compound & symmetry & case & functional & remark & result \\
\hline
theta-Al₂O₃ & - & nearest-neighbor Ga_Al–Hf_Al pair, minimum-energy configuration at every charge state & HSE06 hybrid DFT & not checked against measurements & relaxation volume (charge +1, Fermi level at the valence band top) 13.4 Å³; relaxation volume (charge +1, Fermi level at the conduction band bottom) 20.7 Å³; slope of the formation energy with tensile biaxial strain in the (001) plane (charge +1, Fermi level at the valence band top) -267 meV/%; slope of the formation energy with tensile strain under uniaxial stress along [100] (charge +1, Fermi level at the valence band top) -61 meV/% \\
MgO & Fm-3m & Li on Mg's site next to Na on Mg's site, charge 0, spin 1, about C2v symmetry, nucleus: Li with 4 O at 1.96 to 2.11 Å, part of the defect, 2.4 Å from the atom with the most spin & r2SCAN on HSE06 geometries & HSE06, which gave the structure, may spread the hole too far & isotropic ⁷Li hyperfine coupling a -3.76 MHz; axial ⁷Li hyperfine coupling b (A∥ = a + 2b) -0.43 MHz; quadrupole coupling eQVzz/h of ⁷Li -0.10 MHz; net spin on the atom (in its Voronoi cell) -0.002 electrons \\
bare Au(111) substrate & - & ordered monolayer of the alcohol C10H5F17O (R-OH → RO* + ½ H2, R = 1H,1H,2H,2H-perfluorodecyl), 1-molecule cell, 2.29 molecules/nm² & rev-vdW-DF2 & not checked against measurements; without the herringbone reconstruction & reaction energy per molecule (from the uncoated surface and the gas, negative if favourable) 0.20 eV; reaction energy per area (from the uncoated surface and the gas, negative if favourable) 0.4 eV/nm²; work function of the uncoated surface 5.48 eV \\
2-atom Bi cluster on the clean buckled-dimer Si(100)-p(2×2) surface & - & putative global minimum, unreacted with the surface & r2SCAN+rVV10 & this method missed its lab check & binding energy per atom against isolated adatoms (positive if bound) 0.71 eV; energy to detach one atom as an isolated adatom 1.42 eV; binding energy per atom against free atoms (positive if bound) 3.43 eV \\